DFT results

grain boundary diffusion of P in bcc Mo along the Σ5(310)[001] symmetric tilt boundary was studied in PBEsol (remark: the same calculation in r2SCAN missed its lab check), where its P interstitial(cy) migration barrier along [001] equals 1.66 eV and its P interstitial(cy) migration barrier along [1-30] equals 1.66 eV.